Computed values

DFT (r2SCAN) run on TaGa2 [I41/amd], (114) surface finished: workfunction = 4.50 eV
DFT (r2SCAN) run on La3HgO2 [C2/m], (40-1) surface finished: workfunction = 2.88 eV
DFT (r2SCAN) run on Sc2Ni3Be [R-3m], (01-12) surface, no spin finished: workfunction = 3.59 eV
DFT (r2SCAN) run on cubic Ti₃SnO [#221], (3 1 0) surface plane finished: workfunction = 3.58 eV
DFT (r2SCAN) run on RuCu2Ga7 [P4/mnc], (111) surface finished: workfunction = 4.28 eV
DFT (r2SCAN) run on C14 Laves phase KNa₂, (101̄0) surface plane finished: workfunction = 2.39 eV
DFT (r2SCAN) run on tetragonal UNi₈ [#139], (2 1 1) surface plane, non-spin-polarized finished: workfunction = 4.14 eV
DFT (r2SCAN) run on Sc3Mg2Pd3 [P63/mcm], (10-12) surface finished: workfunction = 3.62 eV
r2SCAN+rVV10 run on rhombohedral elemental bismuth [#166], (022̄1) surface plane finished: workfunction = 4.22 eV [expt.: Bi (R-3m): work function 4.22 eV (photoelectric)]
DFT (r2SCAN) run on orthorhombic Ti₃Bi [#63], (0 0 1) surface plane finished: workfunction = 3.89 eV
DFT (r2SCAN) run on tetragonal Ta₄MoMn [#123], (1 0 2) surface plane, non-spin-polarized finished: workfunction = 4.52 eV
DFT (r2SCAN) run on Ta4CoC2 [Cmcm], (130) surface finished: workfunction = 4.42 eV
DFT (r2SCAN) run on MnPd3Ge2 [Pmc21], (120) surface finished: workfunction = 4.52 eV
DFT (r2SCAN) run on monoclinic EuGd₂Te₄ [#10], (1 0 1̄) surface plane finished: workfunction = 4.50 eV
DFT (r2SCAN) run on tetragonal Cr₅B₃ [#140], (3 1 0) surface plane, non-spin-polarized finished: workfunction = 4.53 eV [expt.: Cr5B3 (I4/mcm): work function 2.74 eV (298 K)]
DFT (r2SCAN) run on Nb5Ir [Cmmm], (133) surface finished: workfunction = 3.84 eV
r2SCAN+rVV10 run on rhombohedral Ca₃Au₄ [#148], (112̄0) surface plane finished: workfunction = 3.45 eV
DFT (r2SCAN) run on Sc4TiN5 [C2/m], (101) surface finished: workfunction = 2.54 eV
DFT (r2SCAN) run on B2 VFe, (1 1 0) surface plane finished: workfunction = 4.56 eV
DFT (r2SCAN) run on rhombohedral Hf₂Mo₂C₃ [#166], (101̄7) surface plane finished: workfunction = 3.84 eV
DFT (r2SCAN) run on monoclinic VW₂Mo₂ [#12], (0 0 1) surface plane finished: workfunction = 3.95 eV
DFT (r2SCAN) run on orthorhombic Mg₆Au [#63], (1 1 3) surface plane finished: workfunction = 3.65 eV
DFT (r2SCAN) run on ZrTaOs [Imma], (121) surface finished: workfunction = 3.96 eV
DFT (r2SCAN) run on TaCoB2 [Pnma], (410) surface, no spin finished: workfunction = 4.53 eV
DFT (r2SCAN) run on tetragonal LaAgSb₂ [#129], (1 1 2) surface plane finished: workfunction = 4.13 eV
DFT (r2SCAN) run on monoclinic ThNiGe₃ [#10], (1 1 2̄) surface plane, non-spin-polarized finished: workfunction = 3.98 eV
DFT (PBEsol) run on tetragonal NaIn₂Ga [#123], (1 0 2) surface plane finished: workfunction = 3.30 eV
r2SCAN+rVV10 run on trigonal HfTaFe₄ [#164], (011̄2) surface plane finished: workfunction = 4.04 eV
DFT (r2SCAN) run on Ti4NiC2 [Cmcm], (130) surface, no spin finished: workfunction = 4.10 eV
DFT (r2SCAN) run on orthorhombic HfZnAl₂ [#63], (0 2 1) surface plane finished: workfunction = 4.20 eV
DFT (PBEsol) run on orthorhombic Sc₇Al₃ [#71], (1 0 1) surface plane finished: workfunction = 3.38 eV
DFT (r2SCAN) run on Pr2PdGa7 [P-4m2], (110) surface finished: workfunction = 3.81 eV